Computed values

4H-silicon carbide, V_Si-Ga_Si complex, first defect on the hexagonal (h) and second on the cubic (k) Si site, net magnetic moment 3 μB when the charge is -2 and 2 μB when it is -3 / HSE06 (remark: the spin is unsure; the pair isn't bound at some charges) / mass-weighted displacement ΔQ between the charge states (-2/-3) 0.70 amu^½ Å / largest displacement of an atom between the charge states (-2/-3) 0.05 Å
sapphire (aluminium oxide), Ge_Al, total spin moment of 0 μB in the +1 charge state and 1 μB in the 0 charge state / r2SCAN (remark: one charge is never the lowest (negative U)) / mass-weighted displacement ΔQ between the charge states (+1/0) 1.90 amu^½ Å / largest displacement of an atom between the charge states (+1/0) 0.18 Å
wurtzite AlN [P63mc], B on Al's site next to a vacancy of N, net spin 1 μB at charge -2 and 0 μB at charge -3, in a metastable form at charge -2 / HISS (remark: it has rearranged away from the named sites; one charge is never the lowest (negative U); the same atoms are lower as another defect) / mass-weighted displacement ΔQ between the charge states (-2/-3) 1.84 amu^½ Å / largest displacement of an atom between the charge states (-2/-3) 0.24 Å
diamond cubic silicon [Fd3̄m, No. 227], Cᵢ-Au_Si complex, total spin moment of 1 μB in the 0 charge state and 0 μB in the -1 charge state / DD-r²SCAN (remark: the spin is unsure; the same atoms are lower as another defect; may be a broken-symmetry spin state) / mass-weighted displacement ΔQ between the charge states (0/-1) 1.23 amu^½ Å / largest displacement of an atom between the charge states (0/-1) 0.08 Å